First-principles data

## 2×1 dimer-reconstructed diamond(100) surface, one F per dimer atom, etch step (*C)2(*CF)CF + F(g) → (*C)2CF2 + *CF• (F• breaking the C-C dimer bond), in-plane supercell area: 1.01 nm2
transition-state theory on r²SCAN+rVV10 results
remark: this method missed its lab check on barriers; semilocal DFT tends to lower or remove radicals' barriers
log10 of the gas-surface reaction rate per open site in s⁻¹ at 1 Torr and 25 °C, gas phase as the initial state: -32.9
log10 of the gas-surface reaction rate per open site in s⁻¹ at 1 Torr and 250 °C, gas phase as the initial state: -17.2
log10 of the gas-surface reaction rate per open site in s⁻¹ at 1 Torr and 600 °C, gas phase as the initial state: -8.8
log10 of the kinetic constant in s⁻¹ for the adsorbed molecule passing over the barrier at 25 °C: -27.0